Simulation summary

With DFT-LDA, we obtain for a neutral niobium-site vacancy (site 2 of 2) in distorted-rutile NbO₂ (I4₁/a, no. 88) (48-atom cell, O-rich growth conditions) (remark: doubtful: it includes the strain energy of another functional's geometry) a defect formation energy of -4.84 eV.